Compound & Space group & System & Method & Remark & Result \\
\hline
Ga-doped 4H-SiC (P6₃mc, 3.0×10²¹ cm⁻³, 6.25% of C sites substituted) & - & neutral dopants periodically arranged on hexagonal sites (4 Si neighbors, symmetry 3m), undoped lattice constants from r2SCAN, SOC omitted & LAK on r2SCAN geometries & not checked against measurements; another form is close in energy, and other methods may prefer it; the valence band edge is ill-defined & calculated mean energy of the minority-spin Ga p level in the gap (above the valence band edge) 0.50 eV; calculated bottom of the minority-spin Ga p level in the gap (above the valence band edge) -0.54 eV; calculated top of the minority-spin Ga p level in the gap (above the valence band edge) 1.20 eV; filling of the minority-spin Ga p level in the gap 100 %; share on Ga of the minority-spin Ga p level in the gap 32 % \\
B-Ta2O5 & C2/c & Pt on Ta's site & DD-RSH-CAM & - & zero-phonon line energy E$_{ZPL}$ for capture of an electron by the defect with charge 0 3.40 eV; relaxation energy for electron capture in charge state 0 1.49 eV; average phonon energy ⟨ħω⟩ for electron trapping at a defect of charge 0 49 meV; lower limit of the Huang-Rhys parameter for electron capture at q = 0 30.7; classical barrier for nonradiative electron capture in the 0 charge state 0.61 eV; peak photon energy emitted if electron capture by the 0 charge state is radiative 1.91 eV \\
clean W(110) surface & - & F atom (in F4Mo; bonded to Mo, and to W of the surface; one of 3 alike) of reacted MoF6 (split into F4Mo (on W) and 2 × F (on W)), θ = 0.88 nm⁻² & PBEsol ΔSCF on r2SCAN+rVV10 geometries & its lab check passed, but had no case like this; other products may be lower & Fermi-referenced F 1s XPS binding energy calibrated to a single measured peak 684.67 eV \\
amorphous InGaZnO$_4$ with a low mass density of 5.24 g cm⁻³ & - & Zn atom (bonded to 4 O at 1.91 to 2.04 Å), defect-free quenched configuration #7 & r²SCAN & such values missed their lab check; a learned potential made the glass & ⁶⁷Zn quadrupole coupling C_Q (eQV_zz/h) 21.1 MHz; quadrupolar asymmetry parameter η$_Q$ 0.31 \\
interfacial Ge dangling bond (Si₂Ge back-bonds) at SiO$_2$ on unstrained Si$_{0.25}$Ge$_{0.75}$(001) & - & 1.4 Å into the Si0.25Ge0.75 from interface 1, total charge 0, reaction: Ge• + H2 → Ge-H + H & HSE06 + transition-state theory with a kT/h prefactor & one path at one site in one model; the released atom ends up bonded, not free; this method missed its lab check & base-10 logarithm of the zero-point-corrected forward rate in s⁻¹ at 125 °C -2.8; base-10 logarithm of the zero-point-corrected forward rate in s⁻¹ at 400 °C 3.8; log10(k$_{rev}$/s⁻¹) with zero-point energy correction at 125 °C 0.7; log10(k$_{rev}$/s⁻¹) with zero-point energy correction at 400 °C 5.9 \\
shorted MIM capacitor with a wurtzite Al$_{0.67}$Sc$_{0.33}$N(0001) dielectric and Pt(111) electrodes & - & 8 cation planes thick, ordered alloy with zigzag chains of the rarer cation, fcc Pt strained to fit the film, abrupt single-domain model, with Si in place of all the outermost cations at its top interface, polarized toward the top interface & PBEsol on r2SCAN+rVV10 geometries & not checked against measurements; an electrode reconstructed & out-of-plane electric field E$_z$ inside the film (negative if antiparallel to P) 3.9 MV/cm \\
gaseous GaHBr2 & - & name: dibromohydridogallium & B2GP-PLYP-D3(BJ)//ωB97X-D3(BJ) & not checked against measurements & IE_ad 10.12 eV; vertical electron affinity 0.19 eV; electron affinity (adiabatic) 1.36 eV; vertical detachment energy of the anion 2.51 eV \\
wurtzite GaN alloyed with Zn and Ge at 4.17% and 4.17% of the cation sites, respectively & - & single-domain, fully relaxed Ga$_{44}$Zn$_2$Ge$_2$N$_{48}$ supercell, one special quasi-random structure & LDA & not checked against measurements & C11 362 GPa; C12 137 GPa; C13 100 GPa; C33 405 GPa; C44 95 GPa \\
gas-phase reaction CuCl(N2) → CuCl + N2 & - & - & ωB97M(2)//PBE0-D3(BJ) & this method missed its lab check & ΔH$_{diss}$(298 K) of the bond 124.7 kJ/mol \\
the gas-phase reaction Sc(SH)3 → Sc(SH)2 + SH & - & - & CCSD(T)//PBE0-D3(BJ) & not checked against measurements & ΔH$_{diss}$(298 K) of the bond 386.3 kJ/mol \\
an isolated pair of neutral S and Zn atoms & - & lowest electronic state found, relative to the separate atoms & scalar-relativistic ωB97M-V & not checked against measurements & two-body interaction energy at 1.8 Å separation -0.667 eV; two-body interaction energy at 2 Å separation -1.378 eV \\
gas-phase dissociation Hdmae⁺ → NMe2 + CH2CH2OH⁺ (rearranged) & - & parent molecule: 2-dimethylaminoethanol & ωB97M-V//ωB97X-D3(BJ) & not checked against measurements & dissociation energy D_0 2.08 eV \\
Si-Si bond cleavage in Si(SiH$_3$)(OH)F-SiH$_3$ (a cluster model of silicon) by F⁻ in aqueous solution & - & 3 extra explicit H2O, [etchant] = 1 M, associative pathway & ωB97M-V/C-PCM//B3LYP-D4 & this method missed its lab check & free energy of activation ΔG$_{act}$ (25 °C, max. rise from reactants or any prior minimum) 38.1 kJ/mol; base-10 logarithm of the per-bond Eyring rate in s⁻¹ at 25 °C and an etchant concentration of 1 mol L⁻¹ 6.1 \\
monoclinic zirconium oxide & - & zirconium-site arsenic (AsZr), defect charge -1, conc. 1E20 cm-3, temp. 300 K, relaxation-time approx., w/o free-carrier scattering & r2SCAN + T-matrix and Boltzmann transport & this method missed its lab check on dopants that give free carriers; the defect's scattering is probably a little low; the host's anharmonic force constants fit less well than usual & 50% accumulation frequency of the lattice thermal conductivity 2.7 THz; phonon mean free path at 50% cumulative thermal conductivity 27 nm \\
amorphous In-Zn mixed oxide with a molar In-to-Zn ratio of 1:1 & - & O atom (bonded to 2 In and 2 Zn; 2.48 Å from the defect) at interstitial H (charge -1; as a hydroxyl; nearest metals Zn at 2.4 Å, Zn at 2.5 Å, In at 2.5 Å, In at 2.6 Å and In at 2.7 Å) & LAK on r2SCAN geometries & such values missed their lab check; a learned potential made the glass; it may ionize in a larger cell; metals trap two of the electrons, and in HSE06 such forms are almost never as stable as charge +1; includes a lasting rearrangement of the glass & ¹⁷O C_Q 1.89 MHz \\
Pd7Ga3 & C2/m & r2SCAN structure, axes b < c < a & HSE06 & - & mean Fermi velocity v$_F$ 7.10 ×10⁵ m/s \\
random diamond-cubic Si0.75Ge0.25 alloy & - & - & r²SCAN & - & average Bader charge of Si 0.09 e; average Bader charge of Ge -0.28 e \\
amorphous In-Zn mixed oxide with a molar In-to-Zn ratio of 1:2 & - & O atom (bonded to 2 In and 1 Zn at 1.97 to 2.16 Å), defect-free quenched configuration #1 & LAK on r2SCAN geometries & such values missed their lab check; a learned potential made the glass & ¹⁷O C_Q 2.33 MHz \\
an extra Al atom in amorphous Ru37Ta37N26 & - & relaxed from the largest voids, mean over sites & RPBE on r2SCAN geometries & not checked against measurements; a learned potential made the glass & E$_{sol}$ (ref. bulk Al) 0.11 eV \\
diamond cubic Si & Fd-3m & Cl on Si's site, charge +2, spin 1/2, about C2v symmetry, nucleus: Si with 4 Si at 2.35 to 2.36 Å, 5.68 Å from the atom with the most spin, mean of 2 alike & HSE06 & the isotropic part lacks core polarization & ²⁹Si principal hyperfine coupling constant (smallest in magnitude) -11.1 MHz; median-magnitude eigenvalue of A(²⁹Si) -11.7 MHz; largest-magnitude principal value of the ²⁹Si hyperfine tensor -13.2 MHz \\
bare bixbyite In2O3(111) & - & reaction Hf(NMe2)4 → Hf(NMe2)3* + NMe2* (dissociative adsorption), surface cell area 1.78 nm² & HSE06-D3(BJ)//r2SCAN+rVV10 & not checked against measurements; charge probably enters the slab's conduction band, so it's sensitive to the k-mesh and method & reaction energy ΔE, separated reactants → product -3.52 eV; energy of the product at the best site found, relative to the separated reactants -3.75 eV \\
sinoite (disilicon dinitride oxide) & - & oxygen-site arsenic (AsO), Δμ$_i$ = 0 for all elements, relative to the elemental phases & rev-vdW-DF2 with HSE06 band edges & not converged with the cell's size; not checked against measurements & defect formation energy at mid-gap 6.87 eV; ground-state defect charge for E$_F$ − E$_V$ = E$_g$/2 -1 e \\
monoclinic Bi$_2$Pd$_2$Sr & P2$_1$/m & structure optimized with r2SCAN, axes chosen so that c > a > b & HSE06 + Boltzmann transport with a constant mean free path & the same calculation in r2SCAN missed its lab check; without dispersion, so weakly bound layers or chains may lie too far apart; a component's sign depends on the scattering that is assumed; so anisotropic that a polycrystal's value can lie far from the mean & orientationally averaged weak-field ordinary Hall coefficient at 295 K 1.06 ×10⁻¹⁰ m³/C \\
bare copper(111) versus amorphous SiO$_2$, OH coverage 4.1 nm⁻² & - & initial uptake of (cyclopentadienyl)tris(dimethylamido)hafnium after the inhibitor pivalic acid (100 Pa; a full layer wherever it stays), precursor pressure at the surface 10 Pa & transition-state theory on rev-vdW-DF2//r2SCAN+rVV10 (no better than guessing on published processes) & this method missed its lab check on sticking probabilities; first steps on ideal surfaces, not a film's selectivity; one patch of a glass that a learned potential made; the slab has a lower form; this approach missed its lab check on selectivity; uptake on Cu(111) is rough; uptake on SiO2 may be too low & log10[uptake rate on Cu(111) / uptake rate on SiO$_2$] at 150 °C 0.2 \\